Calculated properties

Compound & Symmetry & System & Functional & Remark & ¹¹⁵In isotropic hyperfine constant [MHz] & Axial hyperfine parameter b for indium-115 (with A∥ = a + 2b) [MHz] \\
\hline
bixbyite In$_{2}$O$_{3}$ & Ia$\bar{3}$, cubic & Ga$_\text{In}$–N$_\text{O}$, charge +2, spin 1/2, on the In site with 6 O at a mean 2.19 Å, about C1 symmetry, nucleus: In with 6 O at 2.13 to 2.34 Å, 3.32 Å from the atom with the most spin & DD-PBE0 on HSE06 geometries & the isotropic part lacks core polarization & 78.4 & 7.81 \\